{"formula": "2H-AlN", "case": "Mg on the Al site paired with H in an interstitial position, total spin moment of 1 μB in the -1 charge state and 0 μB in the -2 charge state", "xc": "r²SCAN", "remark": "one charge is never the lowest (negative U); the pair isn't bound at some charges; such values missed their lab check", "photoluminescence linewidth at 0 K for recombination of a conduction-band electron with the defect in charge state -1 [eV]": 0.79, "FWHM at 0 K of the luminescence from hole capture by a centre of charge -2 [eV]": 0.60}
{"formula": "rutile SnO2", "sg": "P42/mnm", "case": "Ni on Sn's site, net spin 3 μB at charge -1 and 2 μB at charge -2", "xc": "DD-r2SCAN", "remark": "the spin is unsure; such values missed their lab check", "photoluminescence linewidth at 0 K for recombination of a conduction-band electron with the defect in charge state -1 [eV]": 0.54, "FWHM at 0 K of the luminescence from hole capture by a centre of charge -2 [eV]": 0.54}